r2SCAN+rVV10 run on InSn2Bi [R3m] finished: energy width ΔE of the hyperbolic window = 0.00 eV, average interband ε₂ between 800 and 2500 nm = 57
r2SCAN run on TaV₂Mo₂ [No. 166] finished: energy width ΔE of the hyperbolic window = 0.00 eV, average interband ε₂ between 800 and 2500 nm = 61
r2SCAN run on ScMg₈ [No. 139] finished: energy width ΔE of the hyperbolic window = 0.00 eV, average interband ε₂ between 800 and 2500 nm = 68
r2SCAN run on Y₂ZnGa₉ [No. 123] finished: energy width ΔE of the hyperbolic window = 0.00 eV, average interband ε₂ between 800 and 2500 nm = 86
r2SCAN run on NiTeSe₃ [No. 12] finished: energy width ΔE of the hyperbolic window = 0.00 eV, average interband ε₂ between 800 and 2500 nm = 36
r2SCAN run on Mg2NiPd [P4/mmm] finished: energy width ΔE of the hyperbolic window = 0.00 eV, average interband ε₂ between 800 and 2500 nm = 24
r2SCAN run on LaCuGa₄ [No. 63] finished: energy width ΔE of the hyperbolic window = 0.00 eV, average interband ε₂ between 800 and 2500 nm = 61
r2SCAN run on YGa2Bi [P4/mmm] finished: energy width ΔE of the hyperbolic window = 0.00 eV, average interband ε₂ between 800 and 2500 nm = 70